* Sc4Rh2CoPd in R-3m: DFT-PBEsol formation energy from the elements -0.80 eV per atom
* Ti3Pt2NiSi3 in P3m1: DFT-r2SCAN a 4.078 Å, c lattice constant 9.997 Å, ρ_calc 7.806 g/cm3, average nearest-neighbor distance 2.458 Å, shortest interatomic distance 2.379 Å
* Na2LiRhCl6 in R3, neutral Rh-on-Na antisite (site 2 of 2), 30-atom cell: DFT-r2SCAN average outward breathing displacement of the defect's nearest neighbours -0.220 Å, largest host-atom relaxation distance 0.524 Å
* Ge4SeTe3 in Pm, antimony atom occupying a selenium lattice site, 1-in-4 replacement: SevenNet-l3i5 (machine-learned potential) substitutional energy 0.87 eV
* nickel(II) perrhenate (NiRe2O8) in P-3m1, two-dimensional crystal, 2 monolayers: rVV10 valence band maximum below the vacuum level 7.84 eV
* Fe3Ni5 in Cmmm, palladium atom occupying a nickel lattice site (site 2 of 3), 1-in-20 replacement: DFT-PBEsol electronic density of states near the Fermi level (within about 0.4 eV) 0.858 states/eV per atom, spin polarization ratio near the Fermi energy -51.10 %, total magnetic moment per cell 44.77 μ_B, highest spin magnetic moment among all atomic sites 2.784 μ_B
* ScTiGe4 in Amm2, (010) surface, film thickness 3.7 Å: DFT-r2SCAN average nearest-neighbor distance 2.523 Å, extent of the slab's atomic coordinates along the surface normal 5.334 Å, shortest interatomic distance 2.435 Å
* CoAlO4 in Cmmm: DFT-HSE06 electronic density of states near the Fermi level (within about 0.4 eV) 0.173 states/eV per atom, spin polarization ratio near the Fermi energy -100 %, highest spin magnetic moment among all atomic sites 0.843 μ_B
* SnSi3C2Ge2 in P3m1, (11-20) surface, film thickness 7.2 Å: DFT-r2SCAN surface energy per unit area 0.88 J/m2
* CoPt5Ni4 in P4/mmm: AM05 electronic density of states near the Fermi level (within about 0.2 eV) 1.426 states/eV per atom, spin polarization ratio near the Fermi energy -48.48 %, highest spin magnetic moment among all atomic sites 1.881 μ_B
* BaOsO3 in Pm-3m, Ru substituting for Os, 1 in 7: HISS total magnetic moment per cell 14 μ_B, highest spin magnetic moment among all atomic sites 1.300 μ_B
* Mg2Sc2Ir4B in I4/mmm, (101) surface, film thickness 9.4 Å: DFT-PBEsol electron work function 4.04 eV
* BaCoSe2O8 in R-3: PBEsol+DMFT max. long-lived d moment (PM state) 2.863 μ_B, instantaneous d-shell moment (maximum over sites) 2.891 μ_B
* Pt2STe3, neutral S vacancy in a sheet, 36-atom cell, from the pure elements: DFT-r2SCAN defect formation energy 1.68 eV
* WMo2S3Se3 in P3m1, Bi substituting for Se (site 2 of 3), 1 in 12: r2SCAN+D3(BJ)-ATM (remark: doubtful: the moment doesn't fit the electron count, so bands are partly filled on this k-mesh) total magnetic moment per cell 0.755 μ_B, highest spin magnetic moment among all atomic sites 0.110 μ_B
* V3Cu in Cmmm, (010) surface, film thickness 9.7 Å: vdW-DF-C09 (remark: doubtful: it includes the strain energy of another functional's geometry) surface energy per unit area 2.86 J/m2
* Zr4InN2 in Cmcm, Cd substituting for In, 1 in 4: DFT-PBEsol (remark: doubtful: it relaxed to a cell whose proportions differ from the given one's by over 8%) substitutional energy 0.39 eV
* CaAuAgIn in F-43m: DFT-r2SCAN calculated Eg 0.00 eV
* Al2SeS2 in Cc: rev-vdW-DF2 (remark: doubtful: it includes the strain energy of another functional's geometry) excess enthalpy over a mechanical mixture of Imm2 Al2S3 and Imm2 Al2Se3 5.833 meV/atom
* La2IrAu3Al4 in P-4m2, neutral Al-on-Au antisite (5-fold site), 30-atom cell: DFT-PBEsol electronic density of states near the Fermi level (within about 0.4 eV) 0.561 states/eV per atom
* Mn(dca)2 (MnC4N6) in P42/mnm, boron atom occupying a carbon lattice site, x_B = 12.5%: DFT-HSE06 (remark: not the ground state) a 7.114 Å, c lattice constant 7.303 Å, average of the 2 shortest interatomic distances from the doping site 1.328 Å, ΔV/V (per-atom volumes) -3.075 %
* CdHg3Te4 in Amm2: DFT-PBEsol mean Hg–neighbor distance (4 nearest neighbors) 2.831 Å
* TiV2MoO10 in P4, neutral Cu interstitial, 28-atom cell: DFT-PBEsol calculated largest eigenvalue gap in the neighborhood of the Fermi level 0.415 eV, calculated E_gap (HOMO-LUMO) 0.000 eV
* Li4Ba4BiSb3 in I4mm: DFT-HSE06 mean atomic volume 31.3 Å^3/atom